formula	symmetry	system	method	remark	specific surface energy [J/m^2]
lanthanum platinum silicide (LaPtSi2)	Cmcm	(101) facet	r²SCAN	-	1.33
calcium monophosphide (CaP)	P-62m	(10-11) facet	r2SCAN+rVV10	may be polar	1.09
iron cobalt boride (FeCoB)	Fmmm	(100) facet	r²SCAN	-	2.73
Ca2Cu6P5	I4/mmm	(105) surface	r²SCAN	-	0.76
TaCuAl intermetallic	Amm2	(102) facet	r²SCAN	-	2.52
KWSbO6(112)	Ima2	-	r²SCAN	-	1.00
YCo2B2	I4/mmm	(116) surface, no spin	r²SCAN	-	2.31
Sr2CuO2Se(113)	P4/mmm	-	r²SCAN	-	0.82
lithium manganese oxide (Li2Mn3O7)	P-1	(1-10) facet	r²SCAN	-	0.47
Ta3SiTe6	Pnma	(010) surface	r2SCAN+rVV10	-	0.19
Hg4Te3Se	Pmn21	(100) surface	r2SCAN+rVV10	-	0.23
Ag6Ga5	Cm	(401) surface	r²SCAN	-	0.62